{"formula": "Re", "sg": "P63/mmc", "case": "O migration by the interstitial mechanism", "xc": "r2SCAN", "remark": "this method missed its lab check on diffusivities; reaching this path from the most stable site may cost more", "classical energy barrier to three-dimensional migration (no ZPE) [eV]": 1.53, "3D migration energy barrier E_m with zero-point correction [eV]": 1.48}
{"formula": "W", "sg": "Pm-3n", "case": "P migration by the interstitial mechanism", "xc": "r2SCAN", "remark": "not checked against measurements", "classical energy barrier to three-dimensional migration (no ZPE) [eV]": 0.44, "3D migration energy barrier E_m with zero-point correction [eV]": 0.41}
{"formula": "RuO2", "sg": "P42/mnm", "case": "Cl migration by the interstitial mechanism, at rest Cl takes a site of O and pushes that atom out", "xc": "PBEsol on rescaled r²SCAN geometries", "remark": "not checked against measurements; run without spin, though r2SCAN would give the crystal moments; an unconverged hop may be higher; reaching this path from the most stable site may cost more", "classical energy barrier to three-dimensional migration (no ZPE) [eV]": 0.69, "3D diffusion barrier with r2SCAN zero-point correction [eV]": 0.69}
{"formula": "OsAl", "sg": "Pm-3m", "case": "P migration by the interstitial mechanism", "xc": "r²SCAN+rVV10 on rescaled r²SCAN geometries", "remark": "not checked against measurements", "classical energy barrier to three-dimensional migration (no ZPE) [eV]": 0.54, "3D diffusion barrier with r2SCAN zero-point correction [eV]": 0.51}